Simulation summary

1. Ni3Ir (Pnma): r²SCAN shear modulus 110 GPa, E 287 GPa
2. cubic Cu3Al4 (211) (Ia-3d, No. 230): r²SCAN surface energy per unit area 1.22 J/m²